{"formula": "diamond cubic Si", "sg": "Fd-3m", "case": "B on Si's site next to interstitial C, charge 0, C2v symmetry, local vibrational mode: the highest of 4, mainly a stretch of C-B", "xc": "HSE06 at r²SCAN's lattice", "harmonic wavenumber (64-site cell, one k-point) [cm-1]": 1177}
{"formula": "(101) surface of α-cristobalite SiO2 with 4.9 Q³ silanols/nm²", "case": "band of the antisymmetric C-H stretch of CH3 bonded to C (the lower in wavenumber of 2 such; 2 modes per cell) at the reacting site after the step O-H* + Hf(MeCp)2Me(OMe) → O-Hf(MeCp)2(OMe)* + CH4, lateral cell size 1.6 nm²", "xc": "r²SCAN+rVV10", "remark": "such values missed their lab check in r2SCAN+rVV10; the product may have lower forms", "harmonic wavenumber (intensity-weighted mean) [cm-1]": 3086, "anharmonic wavenumber (Morse estimate) [cm-1]": 2961, "harmonic wavenumber with D in place of H [cm-1]": 2282}